Simulation summary

CaGe(PO4)2 (C2/c)
functional: DFT-r2SCAN
position of the strongest Raman peak: 402 cm-1
area fraction of the most intense Raman line in per cent: 34
absolute Raman scattering efficiency of the strongest line: 73 ×10⁻⁹ per cm per sr
spectrally integrated Raman efficiency (all bands): 210 ×10⁻⁹ per cm per sr
average electronic contribution to the dielectric constant: 2.86